{"formula": "BaSrCa6Se8", "sg": "Imm2", "xc": "PET-OMat-S (machine-learned potential)", "E_f [eV/atom]": -1.99}
{"formula": "V4Se3S", "sg": "Pm", "xc": "GGA-PBEsol", "E_f [eV/atom]": -0.73}
{"formula": "hexagonal HgO", "xc": "DFT-LDA", "remark": "doubtful: it includes the strain energy of another functional's geometry", "E_f [eV/atom]": -0.55, "experimental value": "formation enthalpy -21.4 kcal/mol (hexagonal, 298 K)"}
{"formula": "Cu2ZnSiS3Se", "sg": "Cm", "xc": "GGA-PBEsol", "E_f [eV/atom]": -0.54}
{"formula": "PtNi3Si4", "sg": "P21/m", "xc": "SevenNet-0 (machine-learned potential)", "E_f [eV/atom]": -0.55}
{"formula": "BaRhB", "sg": "P4/nmm", "xc": "OFR2", "remark": "doubtful: it includes the strain energy of another functional's geometry", "E_f [eV/atom]": -0.46}
{"formula": "Ag8Sb", "sg": "I4/mmm", "xc": "optPBE-vdW", "remark": "doubtful: it includes the strain energy of another functional's geometry", "E_f [eV/atom]": 0.04}
{"formula": "Zr4NbC5", "sg": "R-3m", "xc": "GGA-PBEsol", "E_f [eV/atom]": -0.88}
{"formula": "CdZn5Se4S2", "sg": "P31m", "xc": "GGA-PBEsol", "E_f [eV/atom]": -0.67}
{"formula": "AtCl3", "sg": "Cmc21", "xc": "PET-MAD-S 1.6+D3(BJ) (machine-learned potential)", "E_f [eV/atom]": -0.46}
{"formula": "Mg8S6TeSe", "sg": "I-42m", "xc": "r2SCAN meta-GGA", "E_f [eV/atom]": -1.53}
{"formula": "Ni2Zn3Ge", "sg": "Fd-3m", "xc": "r2SCAN meta-GGA", "E_f [eV/atom]": -0.21}
{"formula": "Ba2Bi2O2Te3", "sg": "C2/m", "xc": "optPBE-vdW", "remark": "doubtful: it includes the strain energy of another functional's geometry", "E_f [eV/atom]": -1.51}
{"formula": "Ni3B", "sg": "I-4", "xc": "SevenNet-0 (machine-learned potential)", "E_f [eV/atom]": -0.24, "experimental value": "Ni3B (orthorhombic, Pnma): formation enthalpy -88.9 kJ/mol, or -0.23 eV/atom (298 K)"}
{"formula": "ZnInNO", "sg": "Pca21", "xc": "GGA-PBEsol", "E_f [eV/atom]": -0.73}
{"formula": "In4Ta3NbO16", "sg": "C2", "xc": "MACE-MPA-0 (machine-learned potential)", "E_f [eV/atom]": -2.44}
{"formula": "CdZn4SeTe4", "sg": "R3m", "xc": "GGA-PBEsol", "E_f [eV/atom]": -0.42}
{"formula": "Hf2VPt", "sg": "P4/mmm", "xc": "GGA-PBEsol", "E_f [eV/atom]": -0.51}
{"formula": "SrLaBiZrO6", "sg": "R3", "xc": "SevenNet-l3i5 (machine-learned potential)", "E_f [eV/atom]": -2.74}
{"formula": "Cd4Te3Se", "sg": "Cm", "xc": "PET-OMat-S (machine-learned potential)", "E_f [eV/atom]": -0.49}
{"formula": "Ti8Mn2CoRh5", "sg": "I4/mmm", "xc": "r2SCAN meta-GGA", "remark": "doubtful: it includes the strain energy of another functional's geometry", "E_f [eV/atom]": -0.64}
{"formula": "Y3PtPd2In3", "sg": "P-62m", "xc": "r²SCAN+SOC", "remark": "doubtful: it includes the strain energy of another functional's geometry", "E_f [eV/atom]": -0.96}
{"formula": "Fe4CoAl2", "sg": "R-3m", "xc": "HSE06 hybrid DFT", "remark": "doubtful: it includes the strain energy of another functional's geometry", "E_f [eV/atom]": -0.10}
{"formula": "SrCaMg4O6", "sg": "C2", "xc": "vdW-DF-cx", "remark": "doubtful: it includes the strain energy of another functional's geometry", "E_f [eV/atom]": -2.89}